DFT results

Formula  Space group  System  Functional  Remark  Result
Ni₂Ge (dinickel germanide)  P6₃/mmc  cadmium on the germanium site, 16.7% Cd  LDA  -  density of states within about 0.4 eV of the Fermi level 0.603 states/eV per atom
VCo2Al  Fm-3m  (110) surface, 8.0 Å film  r2SCAN  doubtful  density of states within about 0.2 eV of the Fermi level 0.544 states/eV per atom; spin polarisation near the Fermi level 8.62 %; largest spin moment on one atom 1.044 μB
InSc₇N₈  C2/m  -  HSE03  -  theoretical widest gap near the Fermi level 1.316 eV; theoretical gap between filled and empty levels 1.316 eV
Al₃CoTaTi  Amm2  (010) face, 7.3 Å film  PBEsol  -  surface energy 2.2 J/m2
AlIn₂PAs₂  Cm  neutral antisite phosphorus on the arsenic sublattice (next to 2 Al and 2 In), 36-atom cell  PBE  -  theoretical widest gap near the Fermi level 0.469 eV; theoretical gap between filled and empty levels 0.469 eV
Mo₂W₂S₇Se  Pm  neutral sulfur vacancy (site 3 of 7), 24-atom cell, from the pure elements  PBE  doubtful: it includes the strain energy of another functional's geometry  defect formation energy 2.9 eV
AlNiLaSb  Pmn2₁  (100) face, 4.2 Å film  PBE  -  work function 4.5 eV
diamond-cubic Ge  Fd-3m  (111) surface, 6.5 Å film, hydrogen-capped  PBEsol  -  theoretical smallest direct gap 0.682 eV
AlInP₂  P-4m2  cadmium on the aluminum site, 1 in 8  PBE  -  lattice constant a 4.064 Å; lattice constant c 5.752 Å; mean distance from the doped site to its 4 nearest neighbours 2.567 Å; change in volume per atom 1.390 %
AlInSc₃N₅  I4mm  (110) face, 8.9 Å film  LDA  -  electron affinity 3.4 eV
Al₃InP₄  I-42m  -  PET-OMAD-S (machine-learned potential)  -  volume 22 Å³/atom
Sb₆SSe₂Te₆  Cm  2D form, 1 layer  r²SCAN+D3(BJ)  doubtful  ionization energy 5.0 eV